tetragonal Ni4Cu3Al in No. 139, (100) slab, thickness t = 5.4 Å / N12 / work function 4.51 eV
monoclinic Hf3PtS8 in No. 10 / TASK / electron effective mass 0.81 m_e
orthorhombic Mg2Y3Au2AgIn in No. 38, (110) slab, thickness t = 3.8 Å / r²SCAN+D3(BJ)-ATM+SOC (remark: doubtful: it includes the strain energy of another functional's geometry) / surface energy 1.42 J/m2
In7As2Sb5 in P1, neutral As-on-Sb antisite (site 3 of 5), 42-atom cell / HSE06 (remark: doubtful: the step to a band edge, which was taken from another method's bands, may not hold here) / theoretical gap between filled and empty levels 0.112 eV
triclinic GaAl2As2Sb in No. 1, neutral Ga-on-As antisite (site 2 of 4), supercell of 48 atoms / TASK (remark: doubtful: the moment doesn't fit the electron count, so bands are partly filled on this k-mesh) / net spin moment of the cell 0.966 μB / largest spin moment on one atom 0.183 μB
tetragonal Ta2Ru3Al in No. 123, (101) slab, thickness t = 11.8 Å / AM05 (remark: doubtful: it includes the strain energy of another functional's geometry) / surface energy 3.35 J/m2
tetragonal Fe5GaP in No. 123, Co incorporated on the Fe sublattice (12-fold site), substitution level 1/20 / HSE06 / density of states within about 0.4 eV of the Fermi level 0.349 states/eV per atom / spin polarisation near the Fermi level -16.95 % / net spin moment of the cell 58.25 μB / largest spin moment on one atom 3.116 μB
orthorhombic Ta3MoS6Se2 in No. 44, Bi incorporated on the Ta sublattice (next to 4 S and 2 Se), substitution level 1/6 / r²SCAN+D3(BJ) / lattice constant a 3.392 Å / lattice constant b 24.51 Å / lattice constant c 5.890 Å / mean distance from the doped site to its 6 nearest neighbours 2.697 Å / change in volume per atom 4.461 %
In5AlN2As4 in P3m1, neutral In vacancy (site 4 of 5), 36-atom cell, from the pure elements / r²SCAN / formation energy 2.21 eV
orthorhombic LaCrCl3F3 in No. 42 / PBEsol+U / volume 24.4 Å³/atom
rhombohedral Ba6Ga5O in No. 167, neutral missing Ga atom (4-fold site), supercell of 24 atoms / rev-vdW-DF2 (remark: doubtful: the average over energy may be far from the value at the Fermi level itself, and can even change the other way) / density of states within about 0.4 eV of the Fermi level 0.630 states/eV per atom
hexagonal Mn5Rh in No. 189 / HISS / density of states within about 0.2 eV of the Fermi level 0.616 states/eV per atom